optB88-vdW//rev-vdW-DF2 predicts that the dissociation of adsorbed SiH2SiH2 into 2 adsorbed SiH2 on Si-terminated TiSi(210) (b < c < a setting) (remark: not checked against measurements) has a ΔrE for separately adsorbed species of 0.36 eV.